DFT results

RPBE at r²SCAN's lattice run on rhombohedral LaAlO₃ [R3̄c, No. 167], defect pair of substitutional N on the O site and substitutional N on the O site, q = +1, point group C1 finished: N–N bond length at the defect = 1.420 Å
RPBE at r²SCAN's lattice run on wurtzite AlN [P6₃mc, No. 186], defect pair of a N self-interstitial and substitutional B on the Al site, charge state +3, Cs symmetry (remark: the structure may be metastable in r2SCAN) finished: nitrogen–nitrogen bond distance (shortest in the defect centre) = 1.312 Å, mean B–N distance (defect B to 3 N neighbours) = 1.464 Å
HSE06 run on h-BN, defect pair of a N-on-B antisite and substitutional Mg on the B site, q = +1, C1, experimental lattice constants finished: nitrogen–nitrogen bond distance (shortest in the defect centre) = 1.263 Å
RPBE at r²SCAN's lattice run on corundum (Al₂O₃), defect pair of substitutional N on the O site and substitutional N on the O site, q = +1, point group C1 finished: N–N bond length at the defect = 1.450 Å